{"compound": "Bi1 Na3 Se4", "space_group": "#217", "system": "Ge dopant on a Bi site, 1 in every 4 substituted", "method": "r2SCAN", "lattice parameter a [angstrom]": 7.461, "mean dopant–neighbour distance over the 4 closest atoms [angstrom]": 2.370, "volume change per atom [%]": -2.641}
{"compound": "Ga2 Ta3", "space_group": "#127", "system": "Al dopant on a Ga site, 1 in every 12 substituted", "method": "PBE", "lattice parameter a [angstrom]": 6.928, "length of lattice vector c [angstrom]": 3.517, "mean dopant–neighbour distance over the 9 closest atoms [angstrom]": 2.686, "volume change per atom [%]": 0.081}
{"compound": "C3 Hf2 Ti1", "space_group": "#10", "method": "PBEsol", "lattice parameter a [angstrom]": 5.527, "lattice constant b [angstrom]": 3.195, "length of lattice vector c [angstrom]": 7.816, "conventional unit cell angle β [°]": 90.05}
{"compound": "As2 Ga3 Sb1", "space_group": "#156", "method": "PBEsol", "lattice parameter a [angstrom]": 4.115, "length of lattice vector c [angstrom]": 10.08, "density ρ [g cm⁻³]": 5.401, "average nearest-neighbor distance [angstrom]": 2.479, "shortest interatomic distance [angstrom]": 2.444}